SrCaPbTiO6 in I-4, tetragonal; PBEsol; atomic volume 13 Å3/atom